DFT results

BeMo2GdB5 in P6_3/mmc, hexagonal by DFT (r2SCAN) -> maximum atomic magnetic moment μ_max 6.98 μB, magnetization 0.00 T, Fermi-level spin polarization magnitude 0.0 %, energy of the lowest non-ferromagnetic order relative to the ferromagnetic state -2 meV per magnetic atom
PdBrF in Pmmn, orthorhombic by r2SCAN+rVV10 -> maximum atomic magnetic moment μ_max 1.16 μB, magnetization 0.00 T, energy of the lowest non-ferromagnetic order relative to the ferromagnetic state -63 meV per magnetic atom
FeKBr3 in Pnma, orthorhombic by r2SCAN+U+rVV10 -> maximum atomic magnetic moment μ_max 3.61 μB, magnetization 0.00 T, energy of the lowest non-ferromagnetic order relative to the ferromagnetic state -1 meV per magnetic atom [lab value: ordered moment = 3.7 μB (for Fe, neutron diffraction)]
VAlO3 in R3c, rhombohedral by r2SCAN+U -> maximum atomic magnetic moment μ_max 1.56 μB, magnetization 0.50 T, energy of the lowest non-ferromagnetic order relative to the ferromagnetic state 8.4 meV per magnetic atom